Computed values

1. K2HfMoS6 (potassium hafnium molybdenum sulfide) [P4/mmm, #123], under 6 GPa: PET-OMat-S (machine-learned potential) volume 21.8 Å³ per atom
2. ordered Ge0.75Sn0.25 [Fm-3m, #225]: PET-OMat-S (machine-learned potential) volume 21.7 Å³ per atom
3. V2CdP2 (vanadium cadmium phosphide) [P4mm, #99], under 10 GPa: PET-OMat-S (machine-learned potential) volume 16.7 Å³ per atom
4. Ba2PbHfO6 (barium lead hafnium oxide) [P4/mmm, #123]: SevenNet-0+D3(BJ) (machine-learned potential) volume 15.3 Å³ per atom
5. Zr3C2 (zirconium carbide) [P6_3/mmc, #194]: MACE-MPA-0 (machine-learned potential) volume 15.9 Å³ per atom
6. Cu2InGaTe4 (copper indium gallium telluride) [I-4, #82]: DFT (PBE) volume 29.8 Å³ per atom
7. Ba2SnTiO6 (barium tin titanium oxide) [P4/mmm, #123], under 8 GPa: DFT (PBE) volume 13.2 Å³ per atom
8. Sn2SiGeO8 [Pmmm, #47], under uniaxial strain of +0.5% in the [100] direction: PET-MAD-S 1.6+D3(BJ) (machine-learned potential) volume 10.4 Å³ per atom